Computed values

rutile TiO$_{2}$, (001) epilayer with 0% biaxial strain, sp. gr. P42/mnm / HSE06 on r2SCAN+rVV10 geometries (remark: not checked against measurements) / computed band gap 3.40 eV
oxygen-deficient brookite TiO$_{2}$ with 1 O vacancy and 2 Ti-site Y per 16 f.u., most stable of the configurations tested, unstressed, P1 space group / HSE06 on r2SCAN+rVV10 geometries (remark: not checked against measurements; the brookite cell is partly reconstructed; the brookite cell's phonons weren't tested) / computed band gap 4.32 eV